[r²SCAN with HSE06 band edges] rhombohedral CaGe(BO3)2 in R-3, point defect Ge_B: (+/-) defect level above the top of the valence band = 4.79 eV, (+/-) defect level below the bottom of the conduction band = 1.91 eV